First-principles data

formula	case	method	remark	activation barrier from the adsorbed reactant [eV]
*MoO₂Br₂ → *MoOBr₂ + *O on Mo(110) predosed with silicon to 10.7 atoms nm⁻²	1.12 nm² cell	rev-vdW-DF2	this method missed its lab check on clean surfaces' barriers; an adsorbed state may be short-lived; the barrier may be far too high, as the path may not begin at the reactant's lowest pose; only an estimate, as no saddle converged	0.88
reaction Ru(PhEt)(chd)* → Ru(cyclo[CH2CHCHCHCHCH])(PhEt)* + H* on Ru(10-15)	PhEt: ethylbenzene, chd: 1,3-cyclohexadiene	r2SCAN+rVV10//rev-vdW-DF2	the same calculation in rev-vdW-DF2 missed its lab check; a bond is so stretched that an adsorbate may be little more than its pieces	0.31